bare Pt(111) surface, one impact of a neutral 4 eV Xe atom, incident angle 45° (0° = normal), undeflected path 1.53 Å from one Pt and 1.54 Å from a second, both in the top layer, sample at 0 K, depths referenced to the topmost host atom, negative outward | r2SCAN molecular dynamics (remark: one trajectory, not a mean) | depth of the impinging particle after 148.3 fs of simulation time -2.07 Å | depth of the impinging particle after 172.3 fs of simulation time -2.06 Å | depth of the impinging particle after 244.3 fs of simulation time -2.61 Å | depth of the impinging particle after 316.3 fs of simulation time -3.38 Å | depth of the impinging particle after 352.3 fs of simulation time -3.78 Å | depth of the impinging particle after 424.3 fs of simulation time -4.54 Å